Computed values

bond cleavage in Mo(NH$_2$)I$_3$* yielding Mo(NH)I$_3$* and H* on the Mo/N-terminated (001) facet of β-phase Mo$_2$N
functional: rev-vdW-DF2
remark: the program warned about an electronic state
N-H distance in the transition state (breaking bond): 1.46 Å
magnitude of the transition state's imaginary frequency (rigid slab): 1330 cm-1
net Bader charge on the adsorbate in the transition state: -1.11 e
zero-point correction to the forward barrier: -0.24 eV

fcc Cu(100) dosed at random with Cl to 3.9 atoms/nm² and then annealed, 2-sample average, 102 Å² lateral cell
functional: r2SCAN + Boltzmann transport
remark: this method missed its lab check; the samples are probably one ordered structure
diffuseness 1 - p of electron scattering (share of drift momentum lost, 0 if specular): 0.538
added resistivity times thickness per surface of a thick film: 6.14 μΩ cm nm

O interstitial in amorphous InGaZnO$_4$, Fermi level at the CBM, chemical potential set by ½O$_2$, site forming a peroxide-type O–O dimer in the 0 charge state, one atom with bond lengths of 1.94 Å to Zn and 2.19 Å to In, the other 2.16, 2.20 and 2.30 Å to In
functional: HISS
remark: a learned potential made the glass; not checked against measurements, and a related check on crystals missed; a single hole may be bound too weakly; one site in one model
formation energy (charge -1): -0.17 eV

gaseous AsCl2Br, name: bromodichloroarsine
functional: B2GP-PLYP-D3(BJ)//ωB97X-D3(BJ)
vertical ionization energy: 10.43 eV

splitting of chemisorbed COOH into adsorbed CO$_2$ and a hydrogen adatom on Si-terminated CoSi$_2$(111)
functional: harmonic transition-state theory on rev-vdW-DF2
remark: this method missed its lab check on barriers
log10 of the forward rate constant in s⁻¹ (200 °C): 3.9
log10 of the forward rate constant in s⁻¹ (300 °C): 5.6
log10 of the forward rate constant in s⁻¹ (400 °C): 6.7
log10 of the backward rate constant in s⁻¹ (300 °C, per site at unit coverages): 1.8

cubic In$_2$O$_3$, $\mathrm{Li_{In}}$, charge -1, spin 1/2, on the In site with 6 O at a mean 2.19 Å, about C1 symmetry, nucleus: O with 4 In at 2.16 to 2.28 Å, 2.64 Å from the atom with the most spin
functional: HSE06
remark: this charge is never the stable one
isotropic ¹⁷O hyperfine coupling a: -13.6 MHz
axial ¹⁷O hyperfine coupling b (A∥ = a + 2b): -14.3 MHz
quadrupole coupling eQVzz/h of ¹⁷O: -1.13 MHz
field-gradient asymmetry η: 0.56
net spin on the atom (in its Voronoi cell): 0.079 electrons
net s spin on the atom (in its PAW sphere): 0.002 electrons

a-SiO$_2$ with an OH site density of 4.1 sites/nm², reaction O-[C4H12NSi]* + RuCp2 → O-Ru(C5H5)* + [C4H12NSi]C5H5 (RuCp2 = bis(cyclopentadienyl)ruthenium) at a full inhibitor layer of bis(dimethylamino)dimethylsilane (bound by SiMe2(NMe2)2 + H* → SiC4H12N* + C2H7N; 2.1 per nm²), less one molecule per cell,, cell footprint 1.45 nm², gas pressure set to 10 Pa
functional: transition-state theory on ωB97M-V//r2SCAN+rVV10
remark: not checked against measurements; a higher saddle may lie on the way; from a constrained structure, not a true saddle; one patch of a glass that a learned potential made; the reference layer relaxed to a lower form; the slab has a lower form; with estimated vibrations
log10 of the rate constant of the reaction from the adsorbed state in s⁻¹ (250 °C): -25.3

BuOH adsorbed on hydroxylated α-Al2O3(0001), with 15.3 bridging OH per nm², coverage 0.73 × 10¹⁴ cm⁻², molecular state
functional: HSE06-D3//r2SCAN+rVV10
remark: not checked against measurements
adsorption energy (negative if bound): -0.97 eV

polar orthorhombic (space group No. 29, Pca2_1) ZrO$_2$ containing Mo on 12.5% of cation sites and compensating cation-site vacancies on 6.25% of cation sites, zero external stress, one Zr$_{26}$Mo$_4$O$_{64}$ SQS supercell, one domain, index 1 for the long axis and 3 for the polar axis, pointing along P relative to fluorite
functional: PBEsol
remark: not checked against measurements
elastic constant C11: 207 GPa
elastic constant C22: 288 GPa
elastic constant C33: 297 GPa
elastic constant C23: 98 GPa
elastic constant C13: 62 GPa
elastic constant C12: 87 GPa

gaseous SnCl3(OSiH3)⁺, doublet, cation of: trichloro(siloxo)tin
functional: ωB97X-D3(BJ)
remark: the ion is at best metastable
zero-point energy: 0.819 eV

wurtzite InN [P63mc], O on N's site, charge +1, no free-carrier scattering, averaged over directions
functional: PBEsol (partly with r2SCAN force constants) + T-matrix and Boltzmann transport
remark: the same calculation in r2SCAN missed its lab check on dopants that give free carriers; the defect's scattering is probably a little low; the host's gap nearly or wholly closes in this functional
lattice thermal conductivity at 300 K (1e17 defects/cm³): 112 W/(m K)
lattice thermal conductivity at 300 K (1e18 defects/cm³): 112 W/(m K)
lattice thermal conductivity at 300 K (1e19 defects/cm³): 110 W/(m K)
lattice thermal conductivity at 300 K (1e20 defects/cm³): 93.4 W/(m K)
lattice thermal conductivity at 300 K (1e21 defects/cm³): 51.3 W/(m K)

initially bare Si(100), with buckled dimers (p(2×2)), after adsorbing 10.2 H per nm², 1.18 nm² cell
functional: r2SCAN+rVV10
remark: a rebuilt layer, which a real surface needn't reach
mean Bader charge (added H bonded to 1 Si): -0.67 e
mean H-Si bond length (added H bonded to 1 Si): 1.491 Å

Ru [P6$_3$/mmc], P replacing Ru at the peak of the γ-surface path for a 1/3[-12-10] displacement on (10-10)
functional: PBEsol on r2SCAN geometries
remark: not checked against measurements; the reference site may not be converged
segregation energy (on the site nearest the fault plane, negative if bound): -0.585 eV
segregation energy (on the lowest site near the fault, negative if bound): -0.949 eV

a-InGaZnO (In:Ga:Zn = 4:2:3), Ga atom (neighbours O at 1.81, 1.84 and 1.85 Å; H at 1.63 Å; nearest metal Zn at 2.79 Å; 1.63 Å from the defect) at an O vacancy holding one H (charge +1; as H on metal; the missing O was bonded to 1 In, 1 Ga and 1 Zn; nearest metals Ga at 1.8 Å, In at 2.1 Å, Zn at 2.4 Å, In at 3.2 Å and Zn at 3.3 Å)
functional: HSE06 ΔSCF on r2SCAN geometries
remark: not checked against measurements; a learned potential made the glass; without the cell's charged background, about 0.2 eV higher per unit of positive charge
core-level Ga 2p binding-energy shift (relative to its element's mean in the defect-free film): 0.56 eV

gas-phase dissociation disilazane → SiH3NH + SiH3
functional: B2GP-PLYP-D3(BJ)//ωB97X-D3(BJ)
remark: not checked against measurements
bond dissociation energy at 0 K: 4.63 eV

one In atom adsorbed on a freestanding 1H-MoS$_2$ monolayer bearing one upper-surface V_S, at 4% biaxial tension, deposited from above, final relaxed position
functional: r2SCAN+rVV10
remark: this method missed its lab check
height above the sheet's mid-plane: 2.18 Å

Gd,Sc-codoped polar orthorhombic (Pca2_1) ZrO$_2$ with Gd on 6.25% and Sc on 6.25% of the cation sites and compensating vacancies on 3.12% of the O sites, zero external stress, random alloy modelled by one Zr$_{28}$Gd$_2$Sc$_2$O$_{62}$ SQS
functional: HSE06
remark: a more distorted form of the stress-free polar phase is lower
mean static permittivity (at fixed strain): 25.7
static permittivity along the long axis a (at fixed strain): 21.2
static permittivity along b (at fixed strain): 25.5
static permittivity along the polar axis c (at fixed strain): 30.4

the aqueous oxidation of the Si-Si bond of SiH2(OH)-SiH3 (a cluster model of silicon) by HO2⁻, 3 further explicit waters, etchant at 1 mol/L, multistep oxidation
functional: DLPNO-CCSD(T)/CBS//B3LYP-D4 plus ωB97M-V/SMD solvation
remark: this method missed its lab check
Gibbs energy of the reactant complex relative to the separated reactants (25 °C): -10.7 kJ/mol
Gibbs energy of the first transition state relative to the separated reactants (Si-O forms, 25 °C): 19.5 kJ/mol
Gibbs energy of the intermediate relative to the separated reactants (adduct, 25 °C): -1.1 kJ/mol
Gibbs energy of the second transition state relative to the separated reactants (Si-O forms, Si-Si breaks, O-O breaks and H transfer, 25 °C): 12.2 kJ/mol
Gibbs energy of the product complex relative to the separated reactants (25 °C): -553.4 kJ/mol

gas-phase reaction Sn(NEt2)4 + NH3 → Sn(NH2)(NEt2)3 + HNEt2
functional: ωB97M(2)//PBE0-D3(BJ)
remark: not checked against measurements; the barrier from the reactants' complex may be much higher
activation enthalpy at 298 K (one step, from separated reactants): 43.1 kJ/mol

hydroxylated monoclinic HfO2(-111), with 2.3 terminal OH and 2.3 bridging OH per nm², reaction O-H* + SiH3(NSi2H6) → O-SiH3* + disilazane (first ligand exchange), 1.31 nm² cell
functional: RPBE//r2SCAN+rVV10
remark: not checked against measurements; other bonds change too
reaction energy (from the separated reactants to the separated products): -0.19 eV
reaction energy (from the separated reactants to the adsorbed products, before desorption): 0.37 eV
desorption energy of the gaseous product: -0.56 eV

monoclinic Hf$_{0.5}$Zr$_{0.5}$O$_2$, space group P21/c, doped with calcium (9.38% of cation sites) and containing 4.69% compensating oxygen vacancies, zero external stress, random alloy modelled by one Zr$_{15}$Hf$_{14}$Ca$_3$O$_{61}$ SQS
functional: HSE06 on r2SCAN+rVV10 geometries
remark: not checked against measurements
calculated band gap (counting any defect levels): 5.22 eV

gaseous GeH2(iPr), name: dihydrido(isopropyl)germanium
functional: binary-encounter-Bethe (BEB) theory on Hartree-Fock orbitals with an ωB97M-V threshold
remark: not checked against measurements
peak total electron-impact ionization cross section: 12.5 Å²
electron energy at the peak of the ionization cross section: 67 eV

clean (10-10)-oriented AlN surface, C atom (in C3H9Si; bonded to 3 H and Si, and to Al of the surface) of the adsorbed product of the step SiMe3(NMe2) → SiMe3* + NMe2*, 1.08 nm⁻² coverage
functional: r2SCAN ΔSCF on r2SCAN+rVV10 geometries
remark: not checked against measurements; the product may have lower forms
core-level C 1s binding-energy shift (relative to C bonded to 3 H and Si in gaseous SiMe3(NMe2)): 0.00 eV
initial-state part of the C 1s shift (relative to C bonded to 3 H and Si in gaseous SiMe3(NMe2)): 1.54 eV
final-state (screening) part of the C 1s shift (relative to C bonded to 3 H and Si in gaseous SiMe3(NMe2)): -1.54 eV

the reaction CHNH* → CH* + NH* on Si-terminated ZrSi2(021) (axes c < a < b)
functional: RPBE//rev-vdW-DF2
remark: not checked against measurements
reaction energy (each species adsorbed separately): -1.08 eV